C15 ScIr2 (Fd-3m), r2SCAN structure
functional: PBEsol + Boltzmann transport with a constant relaxation time
remark: the same calculation in r2SCAN missed its lab check on Hall coefficients for a constant mean free path; the lattice has imaginary phonons at 295 K in one or more functionals; the mean Hall coefficient's sign depends on the scattering that is assumed
ordinary Hall coefficient R0 in the weak-field limit at 295 K (negative for electron-like carriers): -5.27 ×10⁻¹⁰ m³/C

polar dissociation of an isolated NbOBr2 molecule to NbBr2⁺ and O⁻ by electron impact
functional: PBE0-D3(BJ)//ωB97X-D3(BJ)
remark: not checked against measurements
thermochemical onset at 0 K: 13.64 eV

gaseous Zn(NiPr2), name: (diisopropylamido)zinc
functional: ωB97M-V without VV10//ωB97X-D3(BJ)
remark: not checked against measurements
static electronic polarizability (αxx + αyy + αzz)/3: 17.7 Å^3

aqueous Si–Cl bond cleavage in SiCl(OH)2-Cl by H2O with the assistance of HF, extra explicit waters: 3, etchant: 1 M, mechanism: associative
functional: DLPNO-CCSD(T)/CBS//B3LYP-D4 plus ωB97M-V/SMD solvation
remark: this method missed its lab check
G(reactant complex) − G(separated reactants) at 25 °C: 17.0 kJ mol⁻¹
G_rel of the 1st TS (forming Si–O bond, 25 °C, zero at separated reactants): 50.0 kJ mol⁻¹
ΔG of the adduct intermediate with respect to the separate reactants at 25 °C: 33.5 kJ mol⁻¹
ΔG(TS2, Si–Cl cleavage + 3 H transfers) vs. separated reactants at 25 °C: 45.4 kJ mol⁻¹
Gibbs free energy change from the separated reactants to the product complex at 25 °C: -8.1 kJ mol⁻¹

ordered Hf0.5Zr0.5O2 (No. 7), C at the O position (C_{O}), polar orthorhombic phase, Hf and Zr in alternate (001) planes, charge +2, at a 4-fold site of O, C1 symmetry, local vibrational mode: the highest of 2, mainly a stretch of O-C
functional: RPBE at r2SCAN's lattice
remark: its lab check passed, but had no case like this
vibrational frequency in the harmonic approximation: 854 cm^-1

gaseous WCl5, name: tungsten pentachloride
functional: ωB97M-V//ωB97X-D3(BJ)
W 5d character of the excess-electron orbital in the relaxed anion: 67 %
Cl 3p character of the excess-electron orbital in the relaxed anion: 30 %
root-mean-square (RMS) radius of the orbital occupied by the extra electron in the geometry-optimized anion: 1.7 Å

freestanding (011)-oriented ZrO2 thin film 8 cation layers thick, cut from the ferroelectric orthorhombic Pca2_1 phase, P along c, adsorption of 1 NH2⁻ on the P+ surface and 1 H⁺ on the P− surface per 38 Å²
functional: one-shot HSE06 on r2SCAN+rVV10 orbitals and geometries
remark: not checked against measurements; sensitive to the arrangement of H; the k-mesh can miss a band edge
ionization energy I at the face with positive polarization charge: 6.49 eV
ionization energy of the negative polar surface: 5.65 eV
χ (P⁺ surface): 2.37 eV
electron affinity (EA) on the face with negative polarisation charge: 1.52 eV
calculated energy band gap (counting any surface states): 4.1 eV

surface step SiHOC(CF3)(CHC(CF3)(O))* → SiOC(CF3)(CHC(CF3)(O))* + H* on the Ru(0001) surface
functional: harmonic transition-state theory on rev-vdW-DF2
remark: this method missed its lab check on barriers
log10 of the forward rate constant in s⁻¹ at 200 °C: 12.6
log10 of the forward rate constant in s⁻¹ at 300 °C: 12.7
log10 of the forward rate constant in s⁻¹ at 400 °C: 12.8
log10 of the backward rate constant in site⁻¹ s⁻¹ at 300 °C and unit coverages: 9.7

amorphous SiO2 with 4.1 OH/nm², reaction O-H* + HfCp2Cl2 → O-Hf(C5H5)2Cl* + HCl (HfCp2Cl2 = dichlorobis(cyclopentadienyl)hafnium) at a full inhibitor layer of (dimethylamino)trimethylsilane (bound by SiMe3(NMe2) + H* → SiC3H9* + C2H7N; 2.8 per nm²), less one molecule per cell,, simulation cell cross-section 1.45 nm²
functional: ωB97M-V//r2SCAN+rVV10
remark: not checked against measurements; one patch of a glass that a learned potential made; the slab has a lower form
ΔE‡ relative to the separated reactants: 0.57 eV
activation barrier from the adsorbed state: 1.56 eV
increase in TS energy caused by the inhibitor, relative to the uninhibited surface, each at its best site: 1.01 eV
ΔE, separated reactants → adsorbed products: 0.44 eV
overall energy change of reaction from isolated reactants to isolated products: 0.82 eV

amorphous In-Zn oxide (In:Zn = 1:3), In atom (bonded to 5 O; 2.78 Å from the defect) at an O vacancy holding two H (charge 0; as two H on metals; the missing O was bonded to 3 In and 1 Zn; nearest metals In at 2.1 Å, Zn at 2.1 Å, In at 2.2 Å, In at 2.6 Å and Zn at 2.9 Å)
functional: HSE06 on r2SCAN geometries
remark: such values missed their lab check, which had only other elements; a learned potential made the glass
C_Q (e²qQ/h) of ¹¹⁵In: 215 MHz

reaction Ni(iPr-amd)* → Ni(CH3CH(CH3)NC(CH2)NCH(CH3)CH3)* + H* on Ni/Si-terminated NiSi(111), iPr-amd: N,N'-diisopropylacetamidinate
functional: r2SCAN+rVV10//rev-vdW-DF2
remark: this method puts whole depositions too far uphill
ΔrE for separately adsorbed species: -0.01 eV

otherwise H-covered Si(001)-2×1, reaction Ge2H5* → GeH* + GeH4(g) (elimination from an adsorbed fragment; the group's GeH3 leaves with one of its own H atoms) at the two atoms of one dimer (Ge-Ge2H5 and Ge-H), 2.36 nm² cell
functional: RPBE//r2SCAN+rVV10
remark: not checked against measurements; the saddle covers only part of the step
activation energy from the start of the reaction path: 1.40 eV
reverse barrier height with respect to an intermediate: 0.19 eV
energetic span of the reaction path, desorption included (largest rise from any state to a later one): 1.55 eV

α-Al2O3, F at the O position (F_{O}), charge -1, atom: Al with 4 O at 1.86 to 2.42 Å and 1 F at 1.91 Å, 1.5 Å from the defect
functional: HSE06 ΔSCF on r2SCAN geometries
remark: such values missed their lab check, which had only other elements
Al 2p core-level shift relative to the perfect crystal: -0.93 eV

bare CoSi2(111), ending in a Si-Co-Si trilayer, Si atom (in C6H16NSi; bonded to 2 H and N, and to Co and Si of the surface) of reacted SiH3(NiPr2) (split into C6H16NSi (on Co and Si) and H (on Co and Si)), coverage 0.91 per nm²
functional: PBEsol ΔSCF on r2SCAN+rVV10 geometries
remark: its lab check passed, but had no case like this; other products may be lower
binding energy Eb of the silicon 2p3/2 level with respect to the Fermi energy after calibration to one experimental line: 99.90 eV
EB(Si 2p3/2) − EB(substrate Si 2p3/2): 0.33 eV

Be-doped monoclinic ZrO2 (P21/c) with Be on 3.12% of cation sites and charge-compensating vacancies on 1.56% of O sites, fully relaxed Zr31BeO63 supercell, one special quasi-random structure
functional: DFT-PBEsol
εr^S (static, mean): 20.2
smallest principal static relative permittivity, strain-clamped: 16.7
intermediate principal static dielectric constant at constant strain: 21.3
largest eigenvalue of the static dielectric tensor at fixed strain: 22.5

the gas-phase dissociative ionization e⁻ + SiF4 → SiF3 + F⁺ + 2 e⁻
functional: ωB97M-V//ωB97X-D3(BJ)
remark: not checked against measurements
thermochemical onset at 0 K: 24.45 eV